First-principles data

We ran HSE06 hybrid DFT on a (100) slab of As1 Ba2 Mg1 Sb1 (approximately 10 Å thick, indexed in the ordered unit cell, with Ca on the outermost Ba sites) and found that its ionization potential (IP) is 4.06 eV.

When the In5 N3 P2 (11-20) surface [R3m] (3.7 Å thick film) is calculated with r2SCAN meta-GGA, the ionization potential (IP) is 5.48 eV.

We ran HSE12 on the ordered Ga0.5Al0.5Cl2 (001) surface [P2_1/c] (14.1 Å thick film) and found that its ionization potential (IP) is 7.85 eV.

When the Ge1 Mg2 O8 Sn2 (100) surface [C2/m] (10.0 Å thick film) is calculated with DFT-LDA, the ionization potential (IP) is 6.51 eV.

We ran DFT (PBEsol) on the perovskite NaCoF3 (100) surface (5.6 Å thick film) (remark: not the ground state) and found that its ionization potential (IP) is 4.61 eV.

We ran r2SCAN+rVV10 on the Au1 La1 O3 (100) surface [P2_1/m] (3.8 Å thick film) and found that its ionization potential (IP) is 4.28 eV.

When the silver copper sulfide (100) surface [Pnma] (11.9 Å thick film) is calculated with BLYP+D3, the ionization potential (IP) is 3.03 eV.

We ran DFT (PBEsol) on the Cs1 Se2 Te1 Tl1 (010) surface [C2/m] (5.4 Å thick film) and found that its ionization potential (IP) is 3.75 eV.

We ran r2SCAN+D4 on the Ruddlesden-Popper Rb3Cd2Cl7 (001) surface (13.1 Å thick film) and found that its ionization potential (IP) is 6.31 eV.

When V_O (q = 0) (6-fold site) in a sheet of Cd2 H2 O3 (28-atom simulation cell) is calculated with BLYP, the ionization potential (IP) is 1.98 eV.

We ran HSE06 hybrid DFT on the As3 Ga3 In2 Sb2 (100) surface [Imm2] (6.3 Å thick film) and found that its ionization potential (IP) is 5.13 eV.

When the (11-20) surface of SrCaNCl [R3m] (7.5 Å film) is calculated with HISS, the ionization potential (IP) is 3.20 eV.

We ran SCAN+rVV10 on the rubidium calcium fluoride (100) surface [P4/mbm] (12.5 Å thick film) and found that its ionization potential (IP) is 7.64 eV.

We ran HSE06 hybrid DFT on the gadolinium(III) telluride (100) surface [Pnma] (11.9 Å thick film) and found that its ionization potential (IP) is 6.23 eV.

We ran HSE06 hybrid DFT on the Cs1 S2 Se1 Ti1 (100) surface [P-1] (21.5 Å thick film) and found that its ionization potential (IP) is 5.53 eV.

When the ordered TlBr0.8I0.2 (100) surface [C2/m] (13.5 Å thick film) is calculated with r2SCAN meta-GGA, the ionization potential (IP) is 5.61 eV.

When the Cd1 S3 Zn2 (100) surface [Imm2] (5.8 Å thick film) is calculated with DFT (PBEsol), the ionization potential (IP) is 5.94 eV.

We ran HSE06 hybrid DFT on the (100) surface of AgInS2 [Pna21] (7.0 Å film) and found that its ionization potential (IP) is 6.44 eV.

When a sheet of HfP2O6F2 [P-3m1] (2 layers) is calculated with r2SCAN+D3(BJ)-ATM, the ionization potential (IP) is 8.31 eV.

We ran DFT (PBEsol) on the (110) surface of AgAt [F-43m] (9.4 Å film) and found that its ionization potential (IP) is 5.20 eV.

We ran HSE06 hybrid DFT on the Cr1 La1 S3 (001) surface [Pnma] (19.4 Å thick film) and found that its ionization potential (IP) is 4.99 eV.

When the (010) surface of Yb2OS2 [P21/c] (10.0 Å film) is calculated with DFT (PBEsol) (remark: 4f levels left out), the ionization potential (IP) is 5.81 eV.

We ran HISS on the ordered Mg0.4Cd0.6Te (100) surface [Imm2] (9.2 Å thick film) and found that its ionization potential (IP) is 6.32 eV.

We ran HSE06 hybrid DFT on the H1 O1 Se1 Y1 (100) surface [P2_1/m] (10.3 Å thick film) and found that its ionization potential (IP) is 5.77 eV.